At the r²SCAN level, the (10-10) rhombohedral InTeS₂ surface in R-3m, No. 166 (film thickness 6.5 Å) (remark: doubtful) shows a mean density of states in a window of roughly ±0.2 eV centred on E_F of 0.276 states/eV per atom.

According to GGA-PBEsol, the (110) surface of Co4ZnGa3 in P4/mmm (8.0 Å film) has a mean density of states in a window of roughly ±0.2 eV centred on E_F of 1.012 states/eV per atom, a spin polarization ratio near the Fermi energy of -45.43 % and a largest local magnetic moment (spin contribution) of 0.717 μ_B.